* hydroxylated m-HfO2(-111) slab with 2.3 singly coordinated and 2.3 bridge-bonded OH groups per nm² of surface, O atom (in C8H8O2Ru; bonded to C) of the adsorbed product of the step Ru(chd)(CO)3 → Ru(chd)(CO)2* + CO (chd = 1,3-cyclohexadiene), surface concentration Γ = 0.76 nm⁻²: r²SCAN on r²SCAN+rVV10 geometries (remark: the product may have lower forms) Bader charge of O (ground state) -1.16 e, Bader charge of O (with the core hole, counting its charge) -0.69 e, adsorbate's gain of Bader electrons with the core hole (which overstates the charge transfer) 0.13
* C15 LaOs2 (#227): r2SCAN lattice constant a 7.725 Å; vs measured: a = 7.737 Å (C15)
* H interstitial in low-density amorphous InGaZnO4 (5.53 g/cm³), H in a hydroxyl, charge state q = +1, hydroxyl O attached to Ga at 1.87 Å and to In at 2.22 Å, next O 1.93 Å from this H: r2SCAN (remark: a learned potential made the glass; this method's wavenumbers just missed their lab check) harmonic O-H stretch wavenumber 3448 cm-1, O-H bond length 0.980 Å, Bader charge of H 0.62 e
* substitutional Ti on Al sites at the Al3Sc(111)/O-terminated α-quartz SiO2(0001) coincidence interface, 1 solute per 0.87 nm², 3:4 surface unit cell match, twist angle 30°, SiO2 strain 1.7% and 1.7%: r2SCAN (remark: not checked against measurements; an idealized interface, with no sites tried inside the SiO2; the partner has distorted; a lower structure may exist; the conductor would break within itself first; the fracture surfaces are metastable; the bare oxygen-rich face may have a lower form) free-surface segregation energy from a substitutional site in bulk Al3Sc (negative if bound) (solute on the Al3Sc fracture surface) -0.21 eV
* wurtzite CoO(0001) with 5.7 bridging OH per nm² (a model of cobalt's native oxide), reaction O-H* + Ru(tmm)(CO)3 → O-Ru(CO)3(tmm·H)* (Ru(tmm)(CO)3 = tricarbonyl(trimethylenemethane)ruthenium) at a full inhibitor layer of acetylacetone (enol) (bound by Hacac + OH* → C5H7O2* + H2O; 2.8 per nm²), 1.40 nm² cell, gas at 10 Pa: transition-state theory on r²SCAN+rVV10 (remark: not checked against measurements; from a constrained structure, not a true saddle; other bonds change too; with estimated vibrations) log10 of the net rate per site in s⁻¹, ignoring competing reactions (150 °C) -22.2, log10 of the net rate per site in s⁻¹, ignoring competing reactions (250 °C) -18.1, log10 of the net rate per site in s⁻¹, ignoring competing reactions (350 °C) -15.3
* Ti at the coincidence interface of Cu(111) with Ru(0001), one solute atom per 0.72 nm², matched at 13:12 surface cells, rotated by 16.1°, Ru strained by -2.7% and -2.7%: RPBE (remark: not checked against measurements; an idealized interface, with no sites tried inside the Ru) segregation energy from a substitutional site in bulk Cu (negative if bound) (most stable site) -0.95 eV
* amorphous TiO2 with 4.1 OH per nm², reaction [C4H12NSi]* + Ru(tmm)(CO)3 → [C4H12NSi]Ru(tmm)(CO)2* + CO (Ru(tmm)(CO)3 = tricarbonyl(trimethylenemethane)ruthenium) at a full inhibitor layer of bis(dimethylamino)dimethylsilane (bound by SiMe2(NMe2)2 + H* → SiC4H12N* + C2H7N; 2.0 per nm²), 1.46 nm² cell: r²SCAN+rVV10 (remark: not checked against measurements; an unconfirmed saddle; one patch of a glass that a learned potential made) transition-state energy (relative to the separated reactants) 1.30 eV, activation barrier (from the adsorbed state) 1.92 eV
* HBr-mediated Ga–O bond scission in the Ga2O3 model cluster Ga(OH)2(H2O)-OGa(OH)2(H2O) in water, with 3 extra waters treated explicitly, 1 mol L⁻¹ preassembled etchant, metal first coordinates the incoming group: r²SCAN-D4/SMD//B3LYP-D4 (remark: this method missed its lab check; in ωB97M-V/SMD it lies below a neighboring minimum, so is no barrier from that side; includes the metal's uptake of water; the metal may hold too few waters; forms with a further bridge, which can be much lower, were left out) Gibbs energy of the first transition state relative to the separated reactants (Ga-Br forms, 25 °C) -20.9 kJ/mol